We ran r²SCAN+rVV10 on LaCu2Al4Si [Pmm2] and found that its heat of formation is -0.4 eV atom⁻¹.

When Ag2GaBSe4 [P1] (nonmagnetic calculation) is calculated with r²SCAN+rVV10, the heat of formation is -0.3 eV atom⁻¹.